First-principles data

compound & symmetry & theory & remark & bulk over shear modulus & longitudinal sound speed [km/s] & transverse sound speed [km/s] & mean sound speed [km/s] & Debye temperature [K] & minimum lattice thermal conductivity [W/(m K)] \\
\hline
Ca$_3$Sn$_2$S$_7$ & P6$_3$ & r2SCAN+rVV10 & - & 2.27 & 4.86 & 2.56 & 2.87 & 289 & 0.64 \\
CaBe2(PO4)2 & P21/c & DFT-r2SCAN & - & 1.70 & 7.59 & 4.36 & 4.84 & 649 & 1.8 \\
ZrTi$_3$ & Pmmn & DFT-r2SCAN & metallic, and in good metals electrons carry most of the heat & 2.44 & 5.71 & 2.94 & 3.29 & 368 & 0.91 \\
BaSrMnSe$_3$ & Pnma & r2SCAN+rVV10 & - & 1.83 & 3.90 & 2.19 & 2.44 & 238 & 0.49 \\